DFT results

When the ligand transfer Cl* + Ga(CH3)3 → CH3* + GaCl(CH3)2, which hands CH3 to a top Cu atom (originally bonded to 3 Cl) on CuCl (110) surface (simulation cell with a 1.60 nm² cross-section parallel to the surface) is calculated with r2SCAN+rVV10 (remark: other bonds change too; the product has a lower form; the whole slab distorted, so it may not be the real surface), the bond length of the newly formed C–Cu bond in the product state is 2.03 Å.